| compound | space group | case | theory | remark | result |
|---|---|---|---|---|---|
| ZnVF5 | C2/c | neutral F vacancy (site 2 of 3), 28-atom cell | DFT (PBEsol) | - | net magnetic moment of the simulation cell (spin only) 9 Bohr magnetons; highest spin magnetic moment among all atomic sites 1.901 Bohr magnetons |
| Ba₃CrO₅ | I4/mcm, #140 | V_O (q = 0) center (next to 6 Ba), 36-atom simulation cell | DFT (PBEsol) | - | net magnetic moment of the simulation cell (spin only) 10 Bohr magnetons; highest spin magnetic moment among all atomic sites 1.674 Bohr magnetons |
| Ba2ZrSnO6 | I4/mmm | H substituting for O, 1 in 18 | r2SCAN+D3(BJ) | - | net magnetic moment of the simulation cell (spin only) 1 Bohr magnetons; highest spin magnetic moment among all atomic sites 0.167 Bohr magnetons |
| SrLuCuSe₃ | Cmcm, #63 | Zr_Lu center, substitution level 1/6 | DFT (r2SCAN) | - | net magnetic moment of the simulation cell (spin only) 1 Bohr magnetons; highest spin magnetic moment among all atomic sites 0.570 Bohr magnetons |
| CaIn₂TiO₆ | R3, #146 | Hg_In center (site 2 of 2), substitution level 1/14 | hybrid DFT (HSE06) | - | net magnetic moment of the simulation cell (spin only) 1 Bohr magnetons; highest spin magnetic moment among all atomic sites 0.188 Bohr magnetons |
| RbCdInCl₆ | P312, #149 | Clᵢ (q = 0) center, 27-atom simulation cell | AM05 | - | net magnetic moment of the simulation cell (spin only) 1 Bohr magnetons; highest spin magnetic moment among all atomic sites 0.571 Bohr magnetons |
| Pt₅NiAs | Pmmm, #47 | Pb_As center, substitution level 1/4 | hybrid DFT (HSE06) | - | net magnetic moment of the simulation cell (spin only) 0.000 Bohr magnetons |
| Sc₃In₂AlN₆ | P2/m, #10 | V_In (q = 0) center, 24-atom simulation cell | DFT (PBEsol) | doubtful | net magnetic moment of the simulation cell (spin only) 0.303 Bohr magnetons; highest spin magnetic moment among all atomic sites 0.095 Bohr magnetons |